According to r2SCAN molecular dynamics, the recoil ejection of SiF from the surface of F-modified (100) Si (2×1 reconstruction, starting termination of one Cl per dimer atom, 3.4 F-for-Cl substitutions per nm²) (kick along the outward normal to the group SiF as a whole, which has 3 Si-Si bonds to the surface and whose Si lies 1.93 Å below the highest atom, 1.18 nm² cell at 0 K, one trajectory after a recoil of 8.091 eV) has a max atomic displacement (slab atoms, at the time of SiF escape) of 1.12 Å.